[HSE06 on r2SCAN geometries] amorphous oxide with a metal composition of In:Ga:Zn = 1:3:6, O atom (bonded to 1 In, 1 Ga and 2 Zn; 2.49 Å from the defect) at interstitial H (charge -1; as H on metal; nearest metals Zn at 1.7 Å, Ga at 1.9 Å, Ga at 2.8 Å, In at 2.8 Å and Zn at 2.9 Å) (remark: such values missed their lab check; a learned potential made the glass; usually not the lowest form at this charge): ¹⁷O quadrupole coupling constant (C_Q) = -2.24 MHz
[r2SCAN on HSE06 geometries] monoclinic HfO2 (P21/c), Ba on Hf's site, charge -1, spin 1/2, about C1 symmetry, nucleus: Hf with 7 O at 1.98 to 2.33 Å, 2.28 Å from the atom with the most spin (remark: this charge is never the stable one): local spin population from Voronoi analysis = -0.011 electrons
[r2SCAN+rVV10] isolated Ni(ads) at step B (triangular microfacet) of Zr(0001) (remark: this method missed its lab check on metal adatoms; the adatom is metastable, as it's lower once it enters or rearranges the surface; the slab's magnetism may be an artefact): E_ad at the lower side of the step edge (isolated-atom reference, negative = stable) = -5.179 eV
[LAK with a full core hole on r2SCAN geometries] amorphous oxide with a metal composition of In:Ga:Zn = 1:4:1, O atom (of a hydroxyl; neighbours Ga at 1.84 Å (which has 5 O), Zn at 1.93 Å (4 O); H at 0.993 Å; 0.99 Å from the defect) at interstitial H (charge +1; as a hydroxyl; nearest metals Zn at 2.5 Å, Ga at 2.5 Å, Ga at 2.6 Å, Zn at 2.6 Å and Ga at 2.7 Å) (remark: such values missed their lab check; a learned potential made the glass): shift in the O K-edge absorption threshold with respect to the same atom without the defect = 1.89 eV, O K-edge XAS centroid shift vs. the same atom in the defect-free structure = 1.47 eV
[r2SCAN+rVV10] GaN(10-10) with 1 ML NH2 atop surface Ga and 1 ML H atop surface N (one per site), band of the rock of NH2 bonded to Ga (2 modes per cell) at the reacting site before the step N-H* + SiMe3(NMe2) → N-SiMe3* + HNMe2, in-plane cell area of 1.0 nm²: ν̃_harm of the band's lowest-wavenumber component = 849 cm-1, highest harmonic normal-mode frequency within the band = 857 cm-1
[r2SCAN with semicore states] amorphous ternary oxide containing gallium and zinc in a mole ratio of 5 to 1, Ga atom (bonded to 4 O at 1.82 to 1.94 Å), pristine structure from quench run 6 (remark: such values missed their lab check; a learned potential made the glass): ⁷¹Ga quadrupolar coupling constant C_Q = -26.5 MHz
[r2SCAN with semicore states] amorphous oxide with a metal composition of In:Ga:Zn = 2:3:1, Ga atom (bonded to 4 O at 1.81 to 1.89 Å) (the 2nd highest in coupling of 3 such), pristine structure from quench run 4 (remark: such values missed their lab check; a learned potential made the glass): ⁷¹Ga quadrupolar coupling constant C_Q = -19.5 MHz
[rev-vdW-DF2//r2SCAN+rVV10] (111)-oriented bixbyite Y2O3 with a clean surface, reaction Y(dmae)* + Hdmae(g) → Y(dmae)2* + H* (on O) (dmae = 2-dimethylaminoethoxide) at a top Y atom (originally bonded to 5 O), surface area of 1.94 nm² per cell (remark: not checked against measurements; a state may be metastable): ligand-uptake reaction energy = -1.89 eV
[ωB97X-D3(BJ)] the reactant complex of the gas-phase abstraction ZrF4 + SiCl3 → ZrF3 + SiCl3F, doublet: molar entropy at 298 K and 1 bar referenced to the isolated reactants = -138.8 J/(mol K), r(Zr–Cl) for the extra bond linking the two reactants = 2.91 Å, Zr-Cl Mayer bond order (extra bond between the reactants) = 0.22, Hirshfeld partial charge summed over the first reactant's atoms = -0.18 e, total spin population on the atoms of the first reactant = 0.03
[ωB97M-V/SMD//B3LYP-D4] aqueous oxidation of the Ge-Ge bond of GeH3-GeH3 (a cluster model of germanium) by H2SO5, 1 mol dm⁻³ preassociated etchant, 3 further water molecules treated explicitly, oxidation in one elementary step (remark: this method missed its lab check; probably too high, as this functional overestimates saddles with a long O-O bond): electronic energy of the transition state relative to the separated reactants (2 Ge-O bonds form, Ge-Ge breaks, O-O breaks and 2 H transfers) = 112.7 kJ/mol
[r2SCAN+rVV10] β-Si3N4(0001) with 6.0 NH2/nm² and 6.0 NH/nm², gain peak (mostly the symmetric N-H stretch of hydrogen-bonded NH2 bonded to Si) in the infrared difference spectrum (after less before, reacting groups only, field normal to the surface, 20 cm-1 line width) of the step Ru(dmbd)(CO)3 → Ru(dmbd)(CO)2* + CO (dmbd = 2,3-dimethylbutadiene), in-plane cell area of 1.5 nm² (remark: not checked against measurements; the product may have lower forms): infrared intensity per cell of a single line as high as the gain peak = 27 km/mol
[HISS] InGaZnO4 (No. 10), H-vacancy pair (H_{i}–V_{In}), cation-ordered structure, In site coordinated by 6 O, average distance 2.19 Å, total magnetic moment 2 μB for q = +2 and 1 μB for q = +1 (remark: the same atoms are lower as another defect; one vibration describes it poorly; from an extrapolated curve; such barriers missed their lab check, and real ones can be far lower): Marcus-theory energy barrier to hole capture, initial charge +1 = 0.09 eV